Relaxed structures from a DFT study of these cases:
- a C dangling bond (backed by three Si) with added H near the interface of SiO2 on the polar faces of 4H-SiC (model 4)
- a C dangling bond (backed by three Si) near the interface of SiO2 on the polar faces of 4H-SiC (model 4)

They can include metastable forms and reference structures, such as a clean host or a free molecule. Learned potentials proposed many of the starting structures, and made any amorphous part.

A periodic cell (C92H7O62Si118, charge -1), relaxed in r2SCAN:
279
Lattice="11.0972 0 0 -0.4268 11.089 0 -0.2095 -0.4619 25.8273" pbc="T T T"
C 10.21 9.212 0.561
C 1.639 0.392 0.719
C 9.736 1.123 0.725
C 6.714 1.92 0.69
C 0.76 3.332 0.718
C 8.885 4.124 0.651
C 7.173 9.964 0.686
C 4.177 10.665 0.744
C 3.766 2.574 0.836
C 5.918 4.72 0.82
C 2.942 5.533 0.782
C -0.048 6.281 0.777
C 8.045 7.032 0.794
C 5.069 7.737 0.829
C 2.175 8.554 0.767
Si 6.313 0.153 1.254
Si 0.348 1.616 1.347
Si 8.457 2.381 1.299
Si 10.61 4.632 1.312
Si 1.617 6.766 1.266
Si 9.807 7.473 1.278
Si 0.798 9.738 1.311
Si 8.924 10.452 1.255
Si 3.343 0.841 1.376
Si 2.472 3.822 1.356
Si 7.632 5.308 1.373
Si 4.633 6.007 1.364
Si 6.774 8.233 1.381
Si 5.442 3.058 1.516
Si 3.83 8.963 1.511
C 6.348 0.13 3.198
C 0.363 1.596 3.24
C 8.468 2.349 3.216
C 10.599 4.541 3.243
C 1.677 6.793 3.225
C 9.751 7.534 3.225
C 0.793 9.722 3.22
C 8.909 10.464 3.185
C 3.353 0.846 3.269
C 2.488 3.814 3.261
C 7.626 5.295 3.268
C 4.657 6.018 3.269
C 6.773 8.258 3.269
C 3.809 8.987 3.349
C 5.476 3.06 3.353
Si 9.749 1.104 3.837
Si -0.054 6.29 3.809
Si 10.177 9.232 3.845
Si 7.202 9.986 3.843
Si 1.638 0.358 3.863
Si 6.78 1.834 3.882
Si 3.755 2.576 3.908
Si 0.775 3.327 3.866
Si 8.912 4.062 3.87
Si 5.928 4.801 3.908
Si 2.927 5.55 3.861
Si 8.067 7.03 3.87
Si 5.084 7.743 3.91
Si 2.074 8.489 3.878
Si 4.227 10.725 3.89
C 9.751 1.104 5.745
C -0.058 6.284 5.735
C 10.183 9.246 5.749
C 1.645 0.365 5.759
C 6.779 1.837 5.778
C 3.775 2.577 5.788
C 0.787 3.32 5.761
C 8.903 4.056 5.768
C 5.925 4.799 5.789
C 2.931 5.541 5.758
C 8.052 7.019 5.768
C 5.073 7.754 5.79
C 2.072 8.504 5.77
C 7.2 9.985 5.75
C 4.223 10.724 5.779
Si 8.056 0.61 6.401
Si 5.07 1.352 6.41
Si 2.065 2.095 6.394
Si 10.181 2.826 6.393
Si 7.206 3.565 6.408
Si 4.209 4.308 6.39
Si 1.216 5.05 6.369
Si 9.337 5.785 6.379
Si 6.348 6.523 6.408
Si 3.355 7.266 6.389
Si 0.362 8.005 6.378
Si 8.478 8.749 6.381
Si 5.5 9.487 6.402
Si 2.506 10.228 6.39
Si 10.607 10.966 6.381
C -0.06 -0.114 8.283
C 8.053 0.611 8.307
C 5.073 1.347 8.311
C 2.072 2.103 8.286
C 10.182 2.822 8.306
C 7.206 3.564 8.312
C 4.215 4.302 8.276
C 1.22 5.047 8.265
C 9.329 5.782 8.281
C 6.335 6.523 8.299
C 3.357 7.265 8.284
C 0.362 8.01 8.283
C 8.473 8.749 8.283
C 5.498 9.488 8.31
C 2.51 10.231 8.288
Si 1.654 0.382 8.895
Si 9.753 1.098 8.938
Si 6.778 1.843 8.942
Si 3.786 2.583 8.898
Si 0.791 3.335 8.915
Si 8.916 4.062 8.933
Si 5.915 4.793 8.912
Si 2.932 5.529 8.881
Si -0.058 6.272 8.886
Si 8.042 7.016 8.892
Si 5.059 7.763 8.92
Si 2.08 8.501 8.894
Si 10.179 9.252 8.895
Si 7.207 9.98 8.937
Si 4.213 10.711 8.938
C 1.66 0.394 10.77
C 6.779 1.844 10.845
C 3.79 2.577 10.774
C 0.791 3.342 10.819
C 8.921 4.066 10.845
C 5.909 4.787 10.8
C 2.937 5.515 10.753
C -0.053 6.271 10.766
C 8.036 7.015 10.767
C 5.056 7.766 10.82
C 2.08 8.497 10.778
C 10.184 9.258 10.781
C 7.208 9.982 10.846
C 9.747 1.094 10.852
C 4.212 10.706 10.851
Si 9.76 7.514 11.335
Si 3.366 0.881 11.437
Si 0.366 1.608 11.417
Si 5.469 3.06 11.447
Si 2.522 3.789 11.418
Si 7.611 5.289 11.42
Si 4.624 6.028 11.399
Si 1.665 6.751 11.359
Si 6.775 8.253 11.436
Si 0.809 9.756 11.365
Si 6.351 0.12 11.485
Si 8.484 2.346 11.493
Si 10.626 4.584 11.496
Si 3.76 8.977 11.485
Si 8.913 10.448 11.519
C 1.701 6.698 13.204
C 9.754 7.511 13.156
C 0.85 9.803 13.211
C 0.352 1.614 13.278
C 2.635 3.67 13.323
C 7.572 5.276 13.306
C 4.604 6.031 13.273
C 6.782 8.245 13.331
C 6.349 0.122 13.388
C 3.402 1.031 13.359
C 8.466 2.359 13.421
C 5.316 3.014 13.369
C 10.653 4.608 13.511
C 3.739 8.978 13.467
C 8.921 10.417 13.557
C 3.779 2.578 13.792
Si 8.102 7.016 13.83
Si 1.67 0.422 13.877
Si 5.817 4.775 13.901
Si 2.936 5.463 13.88
Si 0.006 6.48 13.945
Si 5.091 7.708 13.939
Si 1.906 8.428 13.939
Si 9.781 1.111 14.012
Si 6.733 1.861 14.013
Si 0.864 3.287 13.971
Si 8.866 4.113 14.029
Si 10.352 9.107 13.951
Si 4.189 10.759 13.981
Si 7.136 9.94 14.073
H 3.761 2.593 14.885
C 0.385 8.015 15.164
O 8.428 6.976 15.445
O 1.498 0.447 15.527
O 5.65 4.893 15.533
O 2.816 5.434 15.513
O 10.056 1.218 15.648
O 6.923 1.914 15.643
O 0.891 3.023 15.618
O 5.365 7.497 15.556
O 4.241 10.682 15.626
O 8.601 4.345 15.656
O 6.753 9.861 15.702
Si 0.473 1.542 16.186
H 0.387 8.069 16.246
Si 8.449 5.74 16.5
Si 5.6 6.199 16.515
Si 5.437 10.213 16.625
Si 2.886 5.494 17.124
Si 6.716 1.849 17.241
O 7.035 6.014 17.305
O 9.774 5.737 17.412
O 1.431 6.101 17.527
O 4.295 6.262 17.482
O 6.241 0.357 17.59
O 5.51 2.865 17.573
O 0.577 1.459 17.774
O 4.852 9.189 17.76
O 3.18 4.105 17.903
O 8.014 2.033 18.206
Si -0.031 6.204 18.246
O -0.364 7.758 18.587
Si 4.458 3.43 18.657
O 10.501 10.379 19.139
Si 0.241 0.871 19.238
Si 4.579 9.604 19.321
O 3.941 -0.276 19.484
O 3.746 2.271 19.478
O 0.05 5.223 19.55
Si -0.019 8.948 19.629
O 5.385 4.313 19.672
O 1.586 8.996 19.745
O 10.113 1.774 19.812
Si 8.493 1.975 19.774
O 5.972 9.963 19.998
O 1.589 0.93 20.136
Si 3.209 0.964 20.21
O 2.25 6.456 20.211
O 4.027 8.345 20.183
O 7.924 3.389 20.37
Si 2.526 8.006 20.62
O 7.933 0.764 20.708
Si 6.441 3.893 20.849
Si 1.09 5.442 20.758
O 8.277 9.3 20.948
O -0.513 8.494 21.101
Si 7.066 10.344 21.086
O 1.823 4.144 21.394
O 5.822 2.584 21.564
O 8.566 6.765 21.714
O 3.656 1.092 21.77
Si 9.159 8.268 21.817
O 6.543 5.148 21.857
O 0.396 6.169 22.022
O 2.145 8.197 22.192
Si 4.597 2.172 22.517
O 6.543 10.08 22.598
Si 7.485 6.115 22.746
O 3.836 3.545 22.909
Si 2.466 4.366 22.893
Si 1.383 7.015 23.035
O 2.615 5.947 23.288
O 6.618 7.388 23.355
O 9.18 8.562 23.418
Si 6.234 8.953 23.735
O 5.226 1.559 23.881
O 8.225 5.187 23.88
O 4.627 9.05 23.941
O 2.957 -0.331 24.149
O 0.953 1.426 24.121
O 7.666 2.577 24.054
O 10.132 3.276 24.08
O 1.527 3.877 24.075
O -0.027 10.053 24.082
O 0.332 7.478 24.155
Si 10.376 8.666 24.533
Si 8.674 3.761 24.593
Si 1.454 0.007 24.691
Si 0.473 2.862 24.704
Si 6.288 2.295 24.869
Si 3.454 9.635 24.88
O 7.028 9.465 25.052
O 5.735 3.845 25.225
O 2.449 8.336 25.198
H 9.537 0.676 25.452
H 2.769 5.068 25.519
H 7.796 6.561 25.531
H 3.621 2.125 25.569
H 4.798 7.278 25.564

A periodic cell (C92H7O62Si118, charge +1), relaxed in r2SCAN:
279
Lattice="11.0972 0 0 -0.4268 11.089 0 -0.2095 -0.4619 25.8273" pbc="T T T"
C 8.899 4.139 0.637
C 10.224 9.219 0.564
C 1.651 0.398 0.708
C 9.75 1.132 0.712
C 6.729 1.931 0.676
C 0.775 3.335 0.703
C 7.185 9.972 0.671
C 4.194 10.681 0.732
C 3.781 2.583 0.818
C 5.936 4.723 0.798
C 2.964 5.54 0.763
C 8.054 7.04 0.789
C 5.082 7.747 0.815
C 2.199 8.589 0.754
C -0.02 6.31 1.027
Si 6.329 0.165 1.246
Si 0.362 1.61 1.342
Si 8.462 2.379 1.292
Si 2.494 3.822 1.345
Si 10.601 4.544 1.335
Si 1.74 6.818 1.286
Si 9.751 7.564 1.324
Si 0.813 9.76 1.316
Si 8.925 10.472 1.253
Si 3.359 0.85 1.368
Si 7.64 5.313 1.373
Si 4.665 6.016 1.353
Si 6.777 8.253 1.378
Si 5.459 3.063 1.506
Si 3.863 8.993 1.506
C 6.363 0.137 3.188
C 0.376 1.606 3.231
C 8.483 2.359 3.205
C 2.505 3.818 3.247
C 1.672 6.797 3.232
C 9.772 7.532 3.249
C 0.806 9.736 3.216
C 8.923 10.472 3.178
C 3.367 0.854 3.259
C 5.491 3.067 3.34
C 10.616 4.568 3.254
C 7.634 5.302 3.261
C 4.669 6.025 3.255
C 6.785 8.265 3.262
C 3.822 8.996 3.34
Si 9.762 1.115 3.841
Si 7.213 9.996 3.848
Si 1.657 0.374 3.867
Si 6.792 1.84 3.882
Si 3.776 2.577 3.906
Si 0.806 3.324 3.869
Si 8.904 4.066 3.874
Si 5.934 4.803 3.909
Si 2.954 5.538 3.861
Si -0.042 6.299 3.86
Si 8.058 7.03 3.88
Si 5.095 7.752 3.913
Si 2.092 8.521 3.882
Si 10.197 9.262 3.855
Si 4.244 10.737 3.892
C 9.764 1.112 5.739
C 2.941 5.551 5.748
C -0.045 6.291 5.747
C 10.194 9.25 5.745
C 7.213 9.992 5.745
C 1.658 0.372 5.753
C 6.793 1.844 5.77
C 3.788 2.584 5.779
C 0.798 3.329 5.753
C 8.92 4.064 5.761
C 5.938 4.806 5.781
C 8.067 7.027 5.765
C 5.086 7.761 5.783
C 2.084 8.507 5.762
C 4.237 10.731 5.772
Si -0.051 -0.111 6.386
Si 8.067 0.617 6.406
Si 5.085 1.358 6.414
Si 2.081 2.1 6.397
Si 10.194 2.83 6.399
Si 7.215 3.568 6.411
Si 4.224 4.312 6.392
Si 1.232 5.054 6.379
Si 9.345 5.79 6.39
Si 6.357 6.529 6.413
Si 3.372 7.273 6.394
Si 0.376 8.017 6.39
Si 8.487 8.759 6.388
Si 5.513 9.495 6.407
Si 2.523 10.239 6.393
C -0.048 -0.109 8.277
C 8.066 0.616 8.302
C 5.086 1.353 8.306
C 2.084 2.109 8.28
C 10.196 2.828 8.301
C 7.22 3.57 8.306
C 4.227 4.309 8.27
C 1.235 5.051 8.262
C 9.34 5.787 8.279
C 6.349 6.529 8.293
C 3.37 7.27 8.279
C 0.376 8.017 8.282
C 8.485 8.755 8.28
C 5.512 9.493 8.306
C 2.523 10.235 8.282
Si 1.667 0.386 8.898
Si 9.764 1.102 8.944
Si 6.791 1.847 8.947
Si 3.799 2.587 8.902
Si 0.804 3.339 8.922
Si 8.928 4.065 8.94
Si 5.928 4.798 8.916
Si 2.947 5.535 8.887
Si -0.046 6.277 8.891
Si 8.054 7.023 8.899
Si 5.072 7.769 8.926
Si 2.095 8.507 8.9
Si 10.191 9.259 8.902
Si 7.219 9.986 8.943
Si 4.228 10.717 8.943
C 1.674 0.397 10.766
C 9.76 1.097 10.849
C 6.792 1.848 10.842
C 3.804 2.58 10.772
C 0.804 3.346 10.816
C 8.934 4.069 10.843
C 5.922 4.79 10.797
C 2.95 5.519 10.752
C -0.039 6.275 10.763
C 8.049 7.018 10.765
C 5.069 7.769 10.818
C 2.095 8.5 10.775
C 10.197 9.262 10.778
C 7.221 9.985 10.844
C 4.225 10.709 10.848
Si 9.772 7.519 11.338
Si 3.38 0.885 11.442
Si 0.379 1.612 11.421
Si 2.535 3.792 11.422
Si 7.623 5.292 11.425
Si 4.637 6.031 11.404
Si 1.679 6.755 11.363
Si 6.787 8.257 11.441
Si 0.823 9.76 11.368
Si 6.364 0.124 11.491
Si 8.497 2.35 11.499
Si 5.482 3.064 11.452
Si 10.639 4.587 11.504
Si 3.773 8.981 11.492
Si 8.925 10.452 11.527
C 1.715 6.7 13.203
C 9.768 7.513 13.155
C 0.865 9.806 13.209
C 0.366 1.615 13.276
C 2.649 3.672 13.322
C 7.586 5.277 13.306
C 4.618 6.031 13.273
C 6.795 8.246 13.33
C 6.363 0.123 13.389
C 3.418 1.033 13.36
C 8.48 2.361 13.42
C 5.329 3.015 13.369
C 10.668 4.61 13.508
C 3.753 8.979 13.466
C 8.934 10.419 13.555
C 3.794 2.579 13.792
Si 8.116 7.016 13.835
Si 1.684 0.424 13.88
Si 5.832 4.776 13.908
Si 2.95 5.464 13.886
Si 0.021 6.481 13.949
Si 5.105 7.707 13.945
Si 1.92 8.429 13.942
Si 9.797 1.112 14.017
Si 6.748 1.861 14.019
Si 0.879 3.288 13.976
Si 8.881 4.115 14.035
Si 10.368 9.107 13.955
Si 4.204 10.757 13.991
Si 7.149 9.937 14.081
H 3.777 2.595 14.885
C 0.4 8.016 15.164
O 8.446 6.979 15.445
O 1.511 0.447 15.526
O 5.664 4.893 15.535
O 2.825 5.438 15.515
O 10.072 1.219 15.648
O 6.94 1.911 15.645
O 0.905 3.022 15.619
O 5.377 7.496 15.559
O 4.256 10.671 15.634
O 8.621 4.35 15.658
O 6.763 9.851 15.704
Si 0.488 1.541 16.191
H 0.403 8.073 16.245
Si 8.467 5.745 16.505
Si 5.616 6.199 16.522
Si 5.45 10.199 16.638
Si 2.902 5.49 17.128
Si 6.73 1.839 17.244
O 7.051 6.016 17.307
O 9.792 5.749 17.415
O 1.453 6.097 17.547
O 4.311 6.258 17.487
O 6.271 0.343 17.594
O 5.513 2.843 17.572
O 0.594 1.453 17.777
O 4.859 9.179 17.779
O 3.195 4.098 17.9
O 8.026 2.042 18.208
Si -0.014 6.214 18.249
O -0.323 7.775 18.578
Si 4.471 3.424 18.653
Si 0.254 0.876 19.243
O 10.507 10.385 19.163
Si 4.582 9.6 19.337
O 3.952 -0.269 19.475
O 3.757 2.286 19.505
O 0.045 5.248 19.57
Si -0.005 8.955 19.635
O 5.407 4.308 19.666
O 10.133 1.788 19.815
Si 8.515 1.983 19.769
O 1.593 9.021 19.81
O 5.979 9.958 20.012
O 1.598 0.937 20.146
Si 3.217 0.964 20.205
O 4.024 8.368 20.245
O 2.242 6.471 20.275
O 7.953 3.399 20.377
O 7.956 0.77 20.705
Si 2.522 8.021 20.678
Si 6.461 3.885 20.836
Si 1.075 5.449 20.782
O 8.288 9.304 20.971
O -0.508 8.459 21.097
Si 7.08 10.356 21.081
O 1.808 4.142 21.412
O 5.861 2.562 21.55
O 8.554 6.752 21.7
O 3.669 1.079 21.772
Si 9.164 8.248 21.802
O 6.539 5.123 21.875
O 0.378 6.145 22.072
O 2.12 8.18 22.264
Si 4.624 2.164 22.485
O 6.56 10.1 22.604
Si 7.473 6.116 22.731
O 3.883 3.553 22.871
Si 2.496 4.338 22.883
Si 1.375 6.971 23.076
O 2.604 5.907 23.342
O 6.623 7.393 23.358
O 9.215 8.504 23.422
Si 6.249 8.963 23.718
O 5.239 1.562 23.871
O 8.224 5.211 23.895
O 4.642 9.057 23.942
O 0.839 1.359 24.116
O 7.698 2.569 24.051
O 10.169 3.369 24.087
O 1.618 3.773 24.093
O 0.056 9.952 24.072
O 2.974 -0.297 24.152
O 0.33 7.35 24.274
Si 10.397 8.61 24.53
Si 8.675 3.777 24.562
Si 1.456 -0.02 24.674
Si 0.481 2.831 24.676
Si 6.303 2.294 24.845
Si 3.472 9.658 24.862
O 7.051 9.462 25.047
O 5.766 3.852 25.211
O 2.453 8.359 25.196
H 9.548 0.679 25.439
H 2.793 5.09 25.499
H 7.818 6.585 25.524
H 4.816 7.296 25.55
H 3.639 2.13 25.551

A periodic cell (C92H7O62Si118, charge -1), relaxed in HSE06:
279
Lattice="11.0972 0 0 -0.4268 11.089 0 -0.2095 -0.4619 25.8273" pbc="T T T"
C 10.211 9.21 0.574
C 1.638 0.392 0.741
C 9.734 1.124 0.741
C 6.71 1.922 0.705
C 0.758 3.334 0.736
C 8.883 4.127 0.668
C 7.171 9.962 0.684
C 5.917 4.719 0.831
C 2.939 5.535 0.801
C -0.047 6.283 0.801
C 8.045 7.031 0.813
C 5.067 7.737 0.849
C 2.177 8.557 0.78
C 4.176 10.665 0.766
C 3.765 2.574 0.856
Si 6.314 0.153 1.267
Si 8.454 2.384 1.313
Si 10.608 4.634 1.33
Si 1.618 6.77 1.286
Si 9.806 7.474 1.297
Si 0.797 9.737 1.327
Si 8.921 10.451 1.265
Si 3.342 0.841 1.396
Si 0.346 1.617 1.364
Si 2.47 3.823 1.373
Si 7.629 5.308 1.392
Si 4.633 6.006 1.381
Si 6.773 8.236 1.396
Si 5.441 3.06 1.535
Si 3.829 8.964 1.532
C 6.348 0.13 3.207
C 8.467 2.349 3.227
C 1.678 6.795 3.238
C 9.75 7.536 3.238
C 0.792 9.722 3.233
C 8.908 10.463 3.193
C 3.352 0.846 3.285
C 0.362 1.596 3.253
C 2.487 3.814 3.275
C 10.597 4.541 3.255
C 7.625 5.294 3.283
C 4.657 6.017 3.283
C 6.772 8.259 3.281
C 5.476 3.06 3.369
C 3.808 8.988 3.367
Si 9.747 1.104 3.844
Si -0.054 6.291 3.814
Si 1.637 0.358 3.873
Si 6.78 1.834 3.891
Si 3.754 2.576 3.918
Si 0.774 3.327 3.876
Si 8.911 4.062 3.88
Si 5.928 4.801 3.919
Si 2.927 5.55 3.87
Si 8.066 7.03 3.879
Si 5.084 7.743 3.92
Si 2.073 8.49 3.89
Si 10.177 9.233 3.854
Si 7.202 9.986 3.852
Si 4.228 10.726 3.9
C -0.059 6.284 5.739
C 1.645 0.365 5.766
C 9.751 1.103 5.75
C 6.78 1.837 5.784
C 3.775 2.576 5.795
C 0.787 3.319 5.767
C 8.903 4.055 5.774
C 5.925 4.799 5.797
C 2.931 5.541 5.764
C 8.052 7.019 5.774
C 5.074 7.754 5.797
C 2.071 8.504 5.778
C 10.182 9.246 5.755
C 7.2 9.986 5.756
C 4.224 10.724 5.786
Si 8.056 0.609 6.405
Si 5.071 1.351 6.415
Si 2.064 2.095 6.397
Si 10.181 2.825 6.397
Si 7.206 3.564 6.412
Si 4.209 4.308 6.393
Si 1.216 5.05 6.371
Si 9.338 5.784 6.381
Si 6.348 6.523 6.412
Si 3.355 7.265 6.393
Si 0.361 8.005 6.381
Si 8.477 8.749 6.383
Si 5.5 9.487 6.407
Si 2.507 10.228 6.394
Si 10.606 10.967 6.384
C -0.06 -0.114 8.282
C 8.054 0.61 8.307
C 5.074 1.346 8.312
C 2.072 2.103 8.285
C 10.183 2.821 8.306
C 7.207 3.563 8.313
C 4.216 4.301 8.275
C 1.221 5.046 8.263
C 9.329 5.781 8.28
C 6.335 6.522 8.299
C 3.358 7.264 8.283
C 0.362 8.009 8.282
C 8.473 8.749 8.282
C 5.499 9.487 8.31
C 2.511 10.231 8.288
Si 1.655 0.382 8.89
Si 9.753 1.097 8.937
Si 6.779 1.842 8.94
Si 3.786 2.582 8.894
Si 0.792 3.335 8.912
Si 8.917 4.061 8.93
Si 5.915 4.791 8.909
Si 2.933 5.527 8.876
Si -0.058 6.271 8.88
Si 8.043 7.015 8.887
Si 5.059 7.762 8.917
Si 2.08 8.5 8.889
Si 10.179 9.253 8.89
Si 7.208 9.979 8.935
Si 4.214 10.71 8.937
C 2.938 5.512 10.745
C 1.662 0.394 10.762
C 9.747 1.092 10.847
C 6.78 1.843 10.841
C 3.792 2.575 10.766
C 0.792 3.342 10.813
C 8.923 4.065 10.839
C 5.91 4.785 10.795
C -0.052 6.269 10.756
C 8.036 7.014 10.759
C 5.056 7.765 10.815
C 2.082 8.496 10.769
C 10.184 9.258 10.771
C 7.209 9.981 10.841
C 4.213 10.704 10.847
Si 1.667 6.749 11.345
Si 9.762 7.513 11.319
Si 3.367 0.881 11.429
Si 0.367 1.607 11.406
Si 5.47 3.059 11.44
Si 2.524 3.787 11.409
Si 7.613 5.288 11.409
Si 4.624 6.026 11.389
Si 6.775 8.252 11.425
Si 0.81 9.756 11.351
Si 6.352 0.119 11.478
Si 8.485 2.346 11.487
Si 10.628 4.584 11.49
Si 3.76 8.976 11.478
Si 8.914 10.446 11.515
C 9.755 7.511 13.136
C 1.704 6.694 13.187
C 0.852 9.805 13.193
C 3.407 1.038 13.347
C 0.353 1.612 13.264
C 2.643 3.661 13.312
C 7.574 5.275 13.293
C 4.605 6.029 13.26
C 6.782 8.244 13.317
C 6.351 0.122 13.379
C 8.468 2.36 13.411
C 5.309 3.01 13.358
C 10.658 4.611 13.496
C 3.735 8.975 13.453
C 8.924 10.412 13.543
C 3.781 2.576 13.772
Si 8.105 7.015 13.811
Si 1.673 0.424 13.859
Si 5.819 4.774 13.882
Si 2.938 5.457 13.865
Si 0.008 6.481 13.921
Si 5.09 7.707 13.92
Si 1.904 8.425 13.914
Si 10.356 9.105 13.927
Si 9.784 1.107 13.994
Si 6.733 1.862 14.002
Si 0.866 3.284 13.954
Si 8.872 4.116 14.013
Si 4.19 10.756 13.965
Si 7.136 9.937 14.059
H 3.763 2.59 14.863
C 0.387 8.014 15.134
O 8.442 6.979 15.422
O 1.5 0.446 15.506
O 5.657 4.897 15.511
O 2.816 5.428 15.497
O 5.367 7.498 15.535
O 10.06 1.208 15.626
O 6.925 1.918 15.632
O 0.887 3.015 15.598
O 8.616 4.356 15.637
O 4.241 10.67 15.608
O 6.749 9.857 15.685
Si 0.472 1.536 16.164
H 0.393 8.069 16.215
Si 8.46 5.749 16.479
Si 5.607 6.201 16.489
Si 5.435 10.209 16.609
Si 2.896 5.49 17.105
Si 6.718 1.842 17.228
O 7.043 6.023 17.275
O 9.781 5.749 17.397
O 1.441 6.09 17.517
O 4.302 6.261 17.453
O 6.24 0.353 17.566
O 5.518 2.859 17.565
O 0.569 1.45 17.751
O 4.848 9.2 17.756
O 3.2 4.108 17.889
O 8.006 2.016 18.206
Si -0.021 6.207 18.231
Si 4.471 3.429 18.646
O -0.344 7.761 18.568
O 10.512 10.377 19.127
Si 0.244 0.869 19.219
Si 4.576 9.609 19.317
O 3.942 -0.27 19.491
O 3.754 2.276 19.468
O 0.052 5.235 19.54
Si -0.017 8.947 19.619
O 5.401 4.308 19.66
O 10.109 1.758 19.796
Si 8.491 1.959 19.77
O 1.583 8.995 19.752
O 5.966 9.963 20.003
O 1.593 0.942 20.113
Si 3.211 0.976 20.204
O 2.248 6.456 20.216
O 4.021 8.349 20.173
O 7.925 3.374 20.364
Si 2.525 8.005 20.619
O 7.932 0.756 20.712
Si 6.451 3.895 20.843
Si 1.081 5.451 20.756
O 8.265 9.297 20.961
O 10.569 8.495 21.082
Si 7.056 10.339 21.095
O 1.796 4.151 21.401
O 5.821 2.602 21.57
O 8.568 6.771 21.733
O 3.654 1.115 21.764
O 6.559 5.154 21.843
Si 9.158 8.273 21.822
O 0.385 6.182 22.012
O 2.147 8.191 22.19
Si 4.594 2.193 22.517
O 6.528 10.07 22.605
Si 7.484 6.116 22.753
O 3.825 3.561 22.896
Si 2.447 4.365 22.894
Si 1.373 7.016 23.026
O 2.59 5.942 23.291
O 6.615 7.386 23.363
O 9.194 8.571 23.42
Si 6.226 8.948 23.747
O 5.218 1.59 23.886
O 8.211 5.185 23.89
O 4.622 9.049 23.968
O 0.937 1.42 24.149
O 7.664 2.58 24.08
O 10.128 3.284 24.102
O 1.529 3.859 24.082
O -0.022 10.053 24.104
O 2.955 -0.331 24.176
O 0.337 7.482 24.155
Si 10.381 8.666 24.543
Si 8.67 3.767 24.61
Si 1.452 0.007 24.716
Si 0.466 2.861 24.722
Si 6.282 2.304 24.886
Si 3.449 9.633 24.907
O 7.018 9.45 25.067
O 2.444 8.341 25.232
O 5.736 3.848 25.255
H 9.539 0.68 25.47
H 2.76 5.068 25.538
H 3.623 2.122 25.591
H 7.797 6.553 25.55
H 4.793 7.282 25.585
